Computed values

According to PW91, ordered Cs0.5Rb0.5BaCl3 (P4/mmm) (remark: doubtful: it includes the strain energy of another functional's geometry) has a heat of formation of -2.3 eV atom⁻¹.

At the LDA level, FeNbS2Te2 (P-6m2) (remark: doubtful) shows a heat of formation of -0.4 eV atom⁻¹.

According to PBE, cubic K2SnBr6 (Fm-3m) has a heat of formation of -1.3 eV atom⁻¹. In experiments on K2SnBr6 (phase not stated), the formation enthalpy is -1218 kJ/mol (298 K).

According to WC, MgS3 (P-421m) has a heat of formation of -0.6 eV atom⁻¹.

At the PBE+U level, CsCaVF7 (cesium calcium vanadium fluoride) (Cmcm) shows a heat of formation of -3.4 eV atom⁻¹.

At the r2SCAN level, InAlO3 (indium aluminum oxide) (R32) shows a heat of formation of -2.5 eV atom⁻¹.

At the PET-MAD-S 1.6 (machine-learned potential) level, YInB2N4 (Pmmm) shows a heat of formation of 0.7 eV atom⁻¹.

According to PBEsol, Au6GaAlF12 (R-3m) has a heat of formation of -1.2 eV atom⁻¹.

At the PBEsol level, Pt3Zn3Sb2 (platinum zinc antimonide) (Pmm2) shows a heat of formation of -0.2 eV atom⁻¹.

At the r2SCAN level, ordered CaZr0.5Ti0.5O3 (P4mm) (remark: doubtful: it includes the strain energy of another functional's geometry) shows a heat of formation of -3.4 eV atom⁻¹.

At the r2SCAN level, AlHf2VO8 (aluminum hafnium vanadium oxide) (I-4) (remark: doubtful: it includes the strain energy of another functional's geometry) shows a heat of formation of -3.4 eV atom⁻¹.

According to PBE, PbTi2SnS6 (lead titanium tin sulfide) (P4/mmm) has a heat of formation of -0.7 eV atom⁻¹.

At the SevenNet-0 (machine-learned potential) level, Zn3In2GeO8 (Cm) shows a heat of formation of -1.6 eV atom⁻¹.

At the r2SCAN level, SnSrTi2O6 (Amm2) shows a heat of formation of -2.9 eV atom⁻¹.

According to PBE, SrPbTi2O6 (strontium lead titanium oxide) (Pmm2) has a heat of formation of -2.7 eV atom⁻¹.

At the r2SCAN+rVV10 level, SnSi2C3 (P3m1) shows a heat of formation of 0.6 eV atom⁻¹.

At the PBEsol level, ordered GeS0.4Se0.6 (C2/m) shows a heat of formation of -0.2 eV atom⁻¹.

At the PET-MAD-S 1.6 (machine-learned potential) level, Sn2GeAl5 (P3m1) shows a heat of formation of 0.2 eV atom⁻¹.

At the PBE level, IrRuNi6Si8 (iridium ruthenium nickel silicide) (Pm) (remark: doubtful: it includes the strain energy of another functional's geometry) shows a heat of formation of -0.5 eV atom⁻¹.

According to PBEsol, LiAlSe2 (lithium aluminum selenide) (R3m) has a heat of formation of -0.9 eV atom⁻¹.

At the PBEsol level, ZrTi2NbSi8 (zirconium titanium niobium silicide) (Pmm2) shows a heat of formation of -0.6 eV atom⁻¹.

At the SevenNet-0 (machine-learned potential) level, anti-Ruddlesden-Popper Sr4Sb2O (I4/mmm) shows a heat of formation of -1.6 eV atom⁻¹.

At the PBE level, Ba2SrIrO6 (barium strontium iridium oxide) (Fm-3m) (remark: not the ground state; doubtful: it includes the strain energy of another functional's geometry) shows a heat of formation of -2.0 eV atom⁻¹.

According to r2SCAN, KMg2Ga intermetallic (F-43m) has a heat of formation of 0.2 eV atom⁻¹.